{"formula": "LuNiP", "sg": "F4̄3m", "case": "neutral Cu at an interstitial site (Cuᵢ), 24-site supercell, all Δμ = 0 relative to the elemental phases", "xc": "MACE-MPA-0 (machine-learned potential)", "defect formation energy [eV]": 1.83}
{"formula": "AsMgNa", "sg": "P4/nmm", "case": "neutral As self-interstitial (Asᵢ), 48-site supercell, all Δμ = 0 relative to the elemental phases", "xc": "AM05", "remark": "doubtful: it includes the strain energy of another functional's geometry", "defect formation energy [eV]": 1.90}
{"formula": "indium monotelluride", "sg": "I4/mcm", "case": "neutral In-site vacancy (V_{In}) (4-fold site), In-rich limit, 32-atom supercell", "xc": "DFT (PBE)", "remark": "doubtful: it includes the strain energy of another functional's geometry", "defect formation energy [eV]": 1.34}
{"formula": "BrClLi₂", "sg": "R3̄m", "case": "neutral Br-on-Cl antisite (Br_{Cl}), 28-site supercell, all Δμ = 0 relative to the elemental phases", "xc": "r2SCAN meta-GGA", "remark": "doubtful: it includes the strain energy of another functional's geometry", "defect formation energy [eV]": 0.43}
{"formula": "rhodium(III) oxide", "sg": "R3̄c", "case": "neutral O-site vacancy (V_{O}), Rh-rich limit, 40-atom supercell", "xc": "PET-OMat-S+D3(BJ) (machine-learned potential)", "defect formation energy [eV]": 1.75}
{"formula": "Al₃GaO₆", "sg": "R3", "case": "neutral Al-site vacancy (V_{Al}) (site 2 of 3), 40-site supercell, all Δμ = 0 relative to the elemental phases", "xc": "SevenNet-0 (machine-learned potential)", "defect formation energy [eV]": 11.37}
{"formula": "tellurium dioxide", "sg": "P4₃2₁2", "case": "neutral O-site vacancy (V_{O}), Te-rich limit, 24-atom supercell", "xc": "DFT (PBE)", "defect formation energy [eV]": 0.98}
{"formula": "alumina", "sg": "R3̄", "case": "neutral Al-site vacancy (V_{Al}) (site 2 of 3), Al-rich limit, 40-atom supercell", "xc": "DFT-LDA", "remark": "doubtful: it includes the strain energy of another functional's geometry", "defect formation energy [eV]": 13.15}